With PBEsol, we obtain for Zn2SSe (P-4m2) an energy per atom referenced to the R3m structure of -2.60 meV per atom.
With SCAN+rVV10, we obtain for Mg2STe (P3m1) an energy per atom referenced to the R3m structure of -5.69 meV per atom.
With LDA, we obtain for 2H-WTe2 (P63/mmc) (remark: doubtful: it includes the strain energy of another functional's geometry) an energy per atom referenced to the R3m structure of -6.33 meV per atom.
With HSE06, we obtain for GeTe (Pnma) (remark: doubtful: it includes the strain energy of another functional's geometry) an energy per atom referenced to the R3m structure of 21.51 meV per atom.